Calculated properties

Q: What does TASK give for the (100) surface plane of orthorhombic strontium magnesium silicide (SrMgSi) (Pnma, no. 62) (film thickness 11.6 Å)?
A: The electron affinity is 3.72 eV.

Q: What does HSE06 give for indium substituting for germanium in L12 Ni3Ge (1 out of 8)?
A: The substitutional energy is 1.18 eV.

Task: estimate the PET-MAD-S 1.6 (machine-learned potential) result for a neutral scandium-on-silver antisite (14-fold site) in tetragonal Sc5Ag4Al intermetallic (P4/mmm, no. 123) (40-atom supercell, referenced to the pure elements).
Answer: formation enthalpy 1.13 eV

Task: estimate the PBEsol result for RuNi2Al3 (P4/mmm).
Answer: N(E) within ~0.2 eV of EF 0.369 states/eV per atom, Hill-averaged shear modulus GH 100.6 GPa, VRH Young's modulus 255.5 GPa, C11 271.0 GPa, C12 150.8 GPa and C13 124.9 GPa

Task: estimate the optB88-vdW result for a neutral hafnium-on-iridium antisite in cubic HfZrMoIr intermetallic (F-43m, no. 216) (32 atoms/cell).
Answer: N(E) within ~0.4 eV of EF 0.629 states/eV per atom

Q: What does r2SCAN give for monoclinic Ta5Fe intermetallic (C2/m, no. 12)?
A: The computed band gap is 0.00 eV.

Task: estimate the r2SCAN result for the (110) surface plane of orthorhombic NbMoPt4 intermetallic (Pmmm, no. 47) (film thickness 6.8 Å).
Answer: N(E) within ~0.2 eV of EF 0.724 states/eV per atom

Q: What does r2SCAN give for orthorhombic Au9CuAg2 intermetallic (Cmmm, no. 65)?
A: The polycrystalline longitudinal sound velocity is 3.214 km s⁻¹, the transverse acoustic velocity vT in polycrystalline form is 1.144 km s⁻¹ and the elastic Debye temperature θD is 150.4 K.

Task: estimate the LDA result for lead substituting for tantalum in LiNbO3-type lithium tantalate (1 out of 8).
Answer: total magnetic moment per cell 0.999 Bohr magnetons and largest local spin magnetic moment μ_spin 0.107 Bohr magnetons

Q: What does r2SCAN+D3(BJ) give for trigonal Al2Mg2S2Se3 (P-3m1, no. 164)?
A: The computed minimum direct band gap is 2.157 eV.

Q: What does r2SCAN+rVV10 give for the (10-10) surface plane of hexagonal Ti3Ir2NiGa3 intermetallic (P-62m, no. 189) (film thickness 12.3 Å)?
A: The vacuum work function is 4.42 eV.

Task: estimate the r2SCAN+D3(BJ) result for monoclinic titanium molybdenum sulfide (Ti2Mo3S10) (Cm, no. 8).
Answer: E_form -1.18 eV/atom

Task: estimate the PBEsol result for Hf2NiAg3 (P4mm).
Answer: lowest ω_opt(Γ) (< 0 if imaginary) 73.18 cm-1

Q: What does r2SCAN+D3(BJ) give for Pb substituting for Zr (site 1 of 3) in Zr5P2Se4 (C2/m) (1 in 15)?
A: The lattice parameter a is 6.439 Å, the unit-cell edge length b is 3.717 Å, the lattice parameter c is 19.59 Å, the average bond length at the dopant site (6 nearest neighbors) is 2.945 Å and the lattice volume change on a per-atom basis is 2.494 %.

Q: What does LDA give for trigonal Al3GaAs3Sb (P3m1, no. 156) (remark: doubtful: it includes the strain energy of another functional's geometry)?
A: The E_form is -0.34 eV/atom.

Task: estimate the OFR2 result for a neutral vanadium-site vacancy in cubic V4PS8 (F-43m, no. 216) (26-atom supercell, referenced to the pure elements) (remark: doubtful: it includes the strain energy of another functional's geometry).
Answer: formation enthalpy 2.54 eV

Q: What does PBEsol give for Ni2AgCuIn2 (P3m1)?
A: The E_form is 0.00 eV/atom.

Q: What does LDA give for hafnium substituting for gallium in full-Heusler GaCo2Fe (12.5% Hf substitution)?
A: The N(E) within ~0.4 eV of EF is 0.761 states/eV per atom, the spin polarization P close to the Fermi level is -39.53 %, the total magnetic moment per cell is 39.12 Bohr magnetons and the largest local spin magnetic moment μ_spin is 2.718 Bohr magnetons.

Task: estimate the HSE12 result for cubic K2Po (potassium polonide) (Fm-3m, no. 225).
Answer: computed band gap 2.52 eV

Task: estimate the r2SCAN result for a neutral sulfur-on-copper antisite in trigonal Cu2SrGeS4 (P3_221, no. 154) (24 atoms/cell).
Answer: mean outward NN displacement Δr around the defect 0.084 Å and displacement d_max of the most displaced host atom 0.738 Å

Q: What does HSE12s give for the (110) surface of YZrCo2 (P4/mmm) (9.0 Å film)?
A: The N(E) within ~0.2 eV of EF is 0.461 states/eV per atom.

Task: estimate the vdW-DF-cx result for the (100) surface plane of orthorhombic titanium silicide (Ti5Si) (Cmmm, no. 65) (film thickness 5.9 Å).
Answer: computed band gap 0.00 eV

Q: What does MS-B86bl give for rhombohedral Ga3B2P3Sb2 (R3m, no. 160)?
A: The N(E) within ~0.4 eV of EF is 0.122 states/eV per atom.

Q: What does PET-OMat-S (machine-learned potential) give for tetragonal LaY4Al5 intermetallic (P4/mmm, no. 123)?
A: The Hill-averaged shear modulus GH is 31.93 GPa, the VRH Young's modulus is 81.55 GPa, the C11 is 74.21 GPa, the C12 is 53.73 GPa, the C13 is 53.56 GPa and the C33 is 79.04 GPa.